Calculated properties

HSE06 predicts that ordered Si₀.₂₅Sn₀.₂₅Ge₀.₅O₂ (Imm2, no. 44) has a calculated Eg of 3.87 eV.
HSE06 gives OsBaAsO₆ (P312, no. 149) (remark: not the ground state) a calculated Eg of 1.41 eV.